DFT results

PBEsol+D3(BJ) run on Sn5GeAs6 in Cm, No. 8 (remark: doubtful: it includes the strain energy of another functional's geometry) finished: heat of formation = 0.0 eV/atom
HSE run on CuSiSbS in R3m, No. 160 (remark: doubtful: it includes the strain energy of another functional's geometry) finished: heat of formation = -0.2 eV/atom
DFT-LDA run on BaSrZrPdO6 in F-43m, No. 216 finished: heat of formation = -2.8 eV/atom
r2SCAN+rVV10 run on Cd6SSeTe4 in P3m1 finished: heat of formation = -0.5 eV/atom